Calculated properties

At the PBEsol + defect scattering theory level, interstitial H next to a vacancy of Au in Au [Fm-3m] shows a dρ_0/dc (c → 0) of 3.13 μΩ cm per at.%.
At the LDA level, strontium-doped tetragonal ZrO2 (P42/nmc), 3.12% of cation sites, with O vacancies on 1.56% (compensating) plus 3.12% (uncompensated) of O sites (stress-free, one quasi-random Zr31SrO61 cell) (remark: the same calculation in r2SCAN+rVV10 missed its lab check) shows a relative energy with respect to the ferroelectric Pca2_1 phase of -4.1 meV per formula unit.